rVV10 predicts that Hf3SnS8 (P-3m1) (remark: without LO-TO splitting) has a highest Γ-point phonon frequency of 341 1/cm.
PET-OMat-S (machine-learned potential) gives PtIrSi₄ (P4/mmm) (sheared by +4.5% between the [100] and [001] axes) a strain energy per atom of 1.933 meV/atom and a shearing stress of 0.910 GPa.